{"compound": "CoNiCu10", "space_group": "C2/m", "method": "SevenNet-l3i5 (machine-learned potential)", "polycrystalline shear modulus in the Voigt-Reuss-Hill approximation [GPa]": 48.68, "E_VRH [GPa]": 133.5, "maximum zone-centre vibrational frequency of the computational cell [cm-1]": 275.4, "alloy formation enthalpy from the C2/m parent compounds NiCu5 and CoCu5 [meV atom⁻¹]": -3.344, "isotropic Poisson ratio (VRH)": 0.371, "longitudinal wave velocity of the polycrystalline aggregate [km/s]": 5.153}
{"compound": "Sn7Ge3PbSi", "space_group": "No. 156", "method": "DFT (PBEsol)", "lowest zone-center optical phonon frequency (negative if imaginary) [cm-1]": 23.32}
{"compound": "ordered ZnSe0.625Te0.375", "space_group": "No. 156", "method": "HISS", "computed bandgap energy [eV]": 1.80}
{"compound": "Al5P2As2Bi", "space_group": "No. 160", "system": "under biaxial strain of -1% in the (0001) plane", "method": "HSE06 hybrid DFT", "energy relative to the unstrained structure [meV atom⁻¹]": 2.480, "avg. in-plane stress (+ = tension) [GPa]": -1.642}